r²SCAN run on amorphous InGaZnO4 (a-InGaZnO4), Zn atom (bonded to 4 O; 3.31 Å from the defect) at an O vacancy (charge 0; the missing O was bonded to 2 In, 1 Ga and 1 Zn; nearest metals In at 2.1 Å, Zn at 2.2 Å, In at 2.3 Å, Ga at 2.4 Å and Zn at 3.3 Å) (remark: not checked against measurements; a learned potential made the glass; with the core hole its sign may differ) finished: initial-state Zn 1s binding-energy shift (relative to its element's mean in the defect-free film) = 0.13 eV, initial-state Zn 1s binding-energy shift (relative to the same atom without the defect) = 0.21 eV